## BaPtIn (space group #12)
r²SCAN results
Ba 5d projected DOS at the Fermi level (states/eV per Ba atom): 0.49
Pt 5d projected DOS at the Fermi level (states/eV per Pt atom): 0.28
In 5s projected DOS at the Fermi level (states/eV per In atom): 0.048
In 5p projected DOS at the Fermi level (states/eV per In atom): 0.90

## Zr6FeRh5 (space group #65)
r²SCAN results
Zr 4d projected DOS at the Fermi level (states/eV per Zr atom): 0.72
Fe 3d projected DOS at the Fermi level (states/eV per Fe atom): 0.40
Rh 4d projected DOS at the Fermi level (states/eV per Rh atom): 0.63